Simulation summary

* bare amorphous Al2O3, surface Al atom (bonded to 3 O, and to C of the adsorbate; 0.2 Å below the adsorbate-free surface's top heavy atom) beside reacted GaMe3 (split into C2H6Ga (on O) and CH3 (on Al)), coverage 0.90 per nm²: r2SCAN on r2SCAN+rVV10 geometries (remark: one small patch, and a learned potential made the glass; other products may be lower) Bader charge on Al in the ground state 2.42 e, QTAIM charge of Al in the presence of the core hole, including the hole's charge 2.75 e